DFT results

At the DD-PBE0 on HSE06 geometries level, a Mn dopant on a Si site in sinoite (disilicon dinitride oxide) (charge 0, spin 3/2, about C1 symmetry, nucleus: Mn with 1 O at 1.77 Å and 3 N at 1.81 to 1.84 Å, part of the defect and with the most spin) shows a Voronoi spin population of the atom of 2.912 electrons.
At the r2SCAN on HSE06 geometries level, a Si dopant on a Hf site neighboring a Mg dopant on a Hf site in o-hafnium oxide [Pca2_1] (charge -1, spin 1/2, about C1 symmetry, nucleus: Hf with 7 O at 2.09 to 2.22 Å, 3.58 Å from the atom with the most spin) (remark: this charge is never the stable one; the electron may be partly the host's own) shows a Voronoi spin population of the atom of -0.001 electrons.
According to r2SCAN on HSE06 geometries, a Si dopant on a La site neighboring a F dopant on an O site in hexagonal lanthanum oxide [P-3m1] (charge +1, spin 1/2, on the O site with 6 La at a mean 2.73 Å, about C1 symmetry, nucleus: F with 5 La at 2.55 to 2.89 Å, part of the defect, 2.73 Å from the atom with the most spin) (remark: this charge is never the stable one; the cell is far too small for this state) has a Voronoi spin population of the atom of 0.002 electrons.
According to DD-PBE0 on HSE06 geometries, a Cu dopant on a Si site in 3C-silicon carbide (3C polytype, charge -1, spin 1, about C3v symmetry, nucleus: Si with 4 C at 1.82 to 1.90 Å, 3.03 Å from the atom with the most spin, mean of 3 alike) has a Voronoi spin population of the atom of 0.008 electrons.
According to PBEsol on HSE06 geometries, Pt at an interstitial site in α-alumina (charge +1, spin 1/2, about C1 symmetry, nucleus: Pt with 5 O at 2.02 to 2.31 Å and 1 Al at 2.19 Å, part of the defect and with the most spin) has a Voronoi spin population of the atom of 0.602 electrons.
At the PBEsol on HSE06 geometries level, Pb on Zr's site in monoclinic ZrO2 [P21/c] (charge +1, spin 1/2, about C1 symmetry, nucleus: Pb with 7 O at 2.09 to 2.49 Å, part of the defect, 2.49 Å from the atom with the most spin) shows a Voronoi spin population of the atom of 0.002 electrons.
According to PBEsol on HSE06 geometries, F at an interstitial site neighboring a single vacancy in diamond-cubic germanium [Fd-3m] (at the measured lattice, charge 0, spin 1/2, about Cs symmetry, nucleus: Ge with 4 Ge at 2.43 to 2.45 Å, 2.43 Å from the atom with the most spin) (remark: sensitive to the k-mesh) has a Voronoi spin population of the atom of 0.050 electrons.
According to r2SCAN on HSE06 geometries, Cl at an interstitial site in diamond cubic silicon [Fd-3m] (charge 0, spin 1/2, about C2 symmetry, nucleus: Si with 4 Si at 2.30 to 2.38 Å, 2.37 Å from the atom with the most spin, mean of 2 alike) (remark: the cell is far too small for this state; sensitive to the k-mesh) has a Voronoi spin population of the atom of 0.019 electrons.